| crystal | space group | case | functional | remark | substitution energy [eV] |
|---|---|---|---|---|---|
| ilmenite-type ZnGeO3 | R-3 | Te-for-Zn substitution (TeZn), substitution level 1/8 | HSE | - | 6.21 |
| CoNiGe4 | Fmmm | Al substituting for Ge, 1 in 16 | GGA-PBEsol | - | -0.57 |
| ZnSnSb2 | I-42d | Na-for-Zn substitution (NaZn), substitution level 1/8 | DFT-LDA | doubtful: it includes the strain energy of another functional's geometry | 0.71 |
| LaRh2Zn5 | Immm | Ag substituting for Zn (9-fold site), 1 in 20 | PET-MAD-S 1.6 (machine-learned potential) | - | 0.54 |
| TiW2 | Fd-3m | Zr substituting for Ti, 1 in 8 | DFT-LDA | doubtful: it includes the strain energy of another functional's geometry | -0.50 |
| Nb5Si3 | Fmmm | Ir substituting for Si (10-fold site), 1 in 12 | MACE-MPA-0 (machine-learned potential) | - | 1.10 |
| Li2SnGeS4 | Cm | Bi-for-Sn substitution (BiSn), substitution level 1/4 | SevenNet-l3i5 (machine-learned potential) | - | 0.49 |
| Zr4MoIr3 | I4/mmm | Ru substituting for Ir (site 2 of 2), 1 in 12 | GGA-PBEsol | - | 0.42 |
| TiRh3 | Pm-3m | Ga-for-Ti substitution (GaTi), substitution level 1/8 | MACE-MPA-0 (machine-learned potential) | - | 1.26 |
| infinite-layer CaCuO2 | - | Sc-for-Ca substitution (ScCa), substitution level 1/8 | SOGGA | - | -1.50 |
| CrTiZrN3 | I4mm | B-for-N substitution (BN) (next to 4 Cr, 1 Ti and 1 Zr), substitution level 1/15 | r²SCAN | doubtful: it includes the strain energy of another functional's geometry | 2.26 |
| Cd7Se2Te5 | R3m | Hg substituting for Cd (site 4 of 7), 1 in 21 | MACE-MPA-0 (machine-learned potential) | - | 0.75 |
| ZrMoCN | P3 | Nb-for-Zr substitution (NbZr) (3-fold site), substitution level 1/9 | PET-OMat-S (machine-learned potential) | - | 0.70 |
| WMo3Se6Te2 | Cm | P-for-Se substitution (PSe) (site 6 of 6), substitution level 1/12 | r2SCAN+D3(BJ) | - | 1.18 |
| In3Se4 | R-3m | Pd substituting for In (3-fold site), 1 in 12 | DFT-LDA | doubtful: it includes the strain energy of another functional's geometry | 0.92 |
| Hf3Au2Al | Fd-3m | Ag-for-Au substitution (AgAu), substitution level 1/8 | MACE-MPA-0 (machine-learned potential) | - | 0.93 |